Simulation summary

[DFT-r2SCAN] Σ5 (310)[001] symmetric tilt coincidence-site-lattice boundary in CsCl-type NiAl with Ru occupying the Al site, substituting for Al 1.9 Å from the boundary plane, one solute atom per 0.78 nm² (remark: not checked against measurements): energy change on moving the solute from a substitutional site in bulk NiAl to the segregation site = -0.16 eV